{"compound": "third transition state in the aqueous cleavage of the Ga-O bond of GaF2(H2O)-OGa(OH)2(H2O) (a cluster model of Ga2O3) by HF with H3O⁺", "system": "3 further explicit waters, etchant at 1 mol/L, its parts already together, a path on which the metal first binds the new group; at this point: Ga-O breaks and H transfer", "method": "ωB97M-V/SMD//B3LYP-D4", "Wiberg bond index (WBI) for the Ga-O bond to the departing group": 0.16, "IAO net charge q(Ga) of the central atom [e]": 1.40, "IAO charge on the leaving O [e]": -0.63}